When Sb(Te) (site 1 of 4) in S5Te4 in P1 (25% Sb substitution) is calculated with DFT-PBEsol, the calculated energy gap between occupied and unoccupied states is 0.000 eV.